Computed values

formula	case	method	remark	core-level Al 2p3/2 binding-energy shift (relative to the substrate's own line) [eV]	initial-state part of the Al 2p3/2 shift (relative to the substrate's own line) [eV]	final-state (screening) part of the Al 2p3/2 shift (relative to the substrate's own line) [eV]
clean (10-10)-oriented AlN surface	surface Al atom (bonded to 3 N, and to F of the adsorbate; 0.1 Å above the adsorbate-free surface's top heavy atom; one of 3 alike) beside reacted hexafluorobutadiene (split into 3 × F (on Al) and C4F3 (on Al and N)), at a coverage of 1.08/nm²	r2SCAN ΔSCF on r2SCAN+rVV10 geometries	its lab check passed, but had no case like this; other products may be lower	0.54	0.07	0.47